Computed values

1. YLuH2O2S2 [#6], under biaxial strain of +2.4% in the (001) plane: r²SCAN (remark: doubtful) refractive index at a wavelength of 193 nm 2.215
2. HgPbSe [P4/nmm]: MGGAC refractive index at a wavelength of 193 nm 0.780, optical constant k at λ = 193 nm 1.720
3. MgPtGa [I4mm]: GGA-PBEsol (remark: doubtful: two programs disagree under PBEsol) refractive index at a wavelength of 193 nm 1.398
4. Ga2Al4P5As [#156]: GGA-PBEsol refractive index at a wavelength of 193 nm 1.235, optical constant k at λ = 193 nm 2.758, isotropically averaged refractive index n(λ → ∞) 3.055
5. SnC6Si [Amm2], -2% uniaxial strain along [010]: mBEEF (remark: doubtful: the cells may differ in a second way, such as a distortion that only some of them made, so their differences needn't come from the stated change) refractive index at a wavelength of 193 nm 1.017, optical constant k at λ = 193 nm 0.992
6. InAl2N2As [#156]: r²SCAN refractive index at a wavelength of 193 nm 1.690, optical constant k at λ = 193 nm 1.206
7. Ga3Al3N4Sb2 [#156]: r2SCAN-L refractive index at a wavelength of 193 nm 1.446
8. ZrPt6Cu [#123], 16 GPa: r²SCAN (remark: doubtful: two programs disagree under PBEsol) refractive index at a wavelength of 193 nm 1.229
9. NaScW2O8 [#164]: GGA-PBEsol refractive index at a wavelength of 193 nm 1.859, isotropically averaged refractive index n(λ → ∞) 1.845, ne − no -0.080
10. Hf2RhAu3 [P4mm]: GGA-PBEsol (remark: doubtful: two programs disagree under PBEsol) refractive index at a wavelength of 193 nm 1.375
11. MgPb3Se2Te2 [#35]: r²SCAN (remark: doubtful) refractive index at a wavelength of 193 nm 1.376
12. Mg2Y3 [#123]: optPBE-vdW (remark: doubtful) refractive index at a wavelength of 193 nm 0.651
13. NaBrF2 [#166]: r²SCAN (remark: doubtful: two programs disagree under PBEsol) refractive index at a wavelength of 193 nm 2.562, optical constant k at λ = 193 nm 1.733
14. Mo2Cu3 [#129]: GGA-PBEsol refractive index at a wavelength of 193 nm 1.000
15. In6PSb5 [Pmmm]: GGA-PBEsol refractive index at a wavelength of 193 nm 0.344
16. CdHfF6 [P4/mmm], -2.25% biaxial strain in the (001) plane, other dimensions held: r²SCAN refractive index at a wavelength of 193 nm 1.659, optical constant k at λ = 193 nm 0.147